First-principles data

Within HSE06 on r²SCAN geometries, an O atom (bonded to 1 In and 3 Ga; 3.50 Å from the defect) at interstitial H (charge -1; as a hydroxyl; nearest metals Ga at 2.4 Å, In at 2.6 Å, In at 2.6 Å, Ga at 2.8 Å and In at 2.9 Å) in amorphous In-Ga oxide (In:Ga = 2:1) (remark: such values missed their lab check; a learned potential made the glass; metals trap two of the electrons, and in HSE06 such forms are almost never as stable as charge +1; the sign means little, as η is near 1) is found to have a ¹⁷O quadrupole coupling C_Q (eQV_zz/h) of -1.94 MHz. An O atom (bonded to 1 In, 1 Ga and 2 Zn; 3.02 Å from the defect) at an O vacancy holding one H (charge +1; as H on metal; the missing O was bonded to 2 In and 1 Zn; nearest metals In at 2.1 Å, In at 2.1 Å, Zn at 2.3 Å, Ga at 2.9 Å and Zn at 3.1 Å) in InGaZnO₄ with an amorphous structure was studied in HSE06 on r²SCAN geometries (remark: such values missed their lab check; a learned potential made the glass; the structure isn't a minimum in HSE06), where its ¹⁷O quadrupole coupling C_Q (eQV_zz/h) equals 3.18 MHz. An O atom (bonded to 1 Ga and 2 Zn; 3.75 Å from the defect) at interstitial H (charge -1; as a hydroxyl; nearest metals Zn at 2.3 Å, In at 2.4 Å, In at 2.7 Å, In at 2.8 Å and In at 3.0 Å) in amorphous In-Ga-Zn oxide (In:Ga:Zn = 3:1:2) was studied in HSE06 on r²SCAN geometries (remark: such values missed their lab check; a learned potential made the glass; metals trap two of the electrons, and in HSE06 such forms are almost never as stable as charge +1; includes a lasting rearrangement of the glass), where its ¹⁷O quadrupole coupling C_Q (eQV_zz/h) equals -4.98 MHz. An O atom (bonded to 1 In and 2 Ga at 1.81 to 2.16 Å) in a-InGaO (In:Ga = 1:1) (defect-free, melt-quenched sample 3) was studied in LAK on r²SCAN geometries (remark: such values missed their lab check; a learned potential made the glass), where its ¹⁷O quadrupole coupling C_Q (eQV_zz/h) equals 3.81 MHz. An O atom (bonded to 3 In and 1 Zn; 3.05 Å from the defect) at an O vacancy holding one H (charge +1; as H on metal; the missing O was bonded to 2 In, 1 Ga and 1 Zn; nearest metals In at 2.1 Å, Zn at 2.2 Å, In at 2.2 Å, Ga at 2.4 Å and In at 3.6 Å) in amorphous InGaZnO_x (In/Ga/Zn molar ratio 10/1/1) was studied in DFT-r2SCAN (remark: such values missed their lab check; a learned potential made the glass), where its ¹⁷O quadrupole coupling C_Q (eQV_zz/h) equals -1.68 MHz and its EFG asymmetry parameter η equals 0.77. Within LAK on r²SCAN geometries, an O atom (bonded to 3 Ga at 1.85 to 1.91 Å) in amorphous In-Ga-Zn oxide (In:Ga:Zn = 1:2:1) (defect-free, quenched sample 1) (remark: such values missed their lab check; a learned potential made the glass) is found to have a ¹⁷O quadrupole coupling C_Q (eQV_zz/h) of 4.12 MHz. An O atom (bonded to 4 Zn at 1.91 to 2.08 Å) in amorphous InGaZnO_x (In/Ga/Zn molar ratio 1/3/6) (defect-free, melt-quenched sample 1) was studied in DFT-r2SCAN (remark: such values missed their lab check; a learned potential made the glass), where its ¹⁷O quadrupole coupling C_Q (eQV_zz/h) equals 3.15 MHz and its EFG asymmetry parameter η equals 0.34. An O atom (bonded to 2 In, 1 Ga and 1 Zn; to 1 In, 1 Ga and 2 Zn without the defect; 2.71 Å from the defect) at interstitial H (charge +1; as a hydroxyl; nearest metals Zn at 2.5 Å, In at 2.6 Å, Ga at 2.7 Å, In at 2.8 Å and Zn at 2.9 Å) in amorphous InGaZnO_x (In/Ga/Zn molar ratio 1/1/4) was studied in DFT-r2SCAN (remark: such values missed their lab check; a learned potential made the glass), where its ¹⁷O quadrupole coupling C_Q (eQV_zz/h) equals 2.26 MHz and its EFG asymmetry parameter η equals 0.65. Within DFT-r2SCAN, an O atom (bonded to 3 In and 1 Zn at 1.99 to 2.28 Å) in amorphous InGaZnO_x (In/Ga/Zn molar ratio 4/1/1) (defect-free, melt-quenched sample 3) (remark: such values missed their lab check; a learned potential made the glass) is found to have a ¹⁷O quadrupole coupling C_Q (eQV_zz/h) of -1.09 MHz and an EFG asymmetry parameter η of 0.33.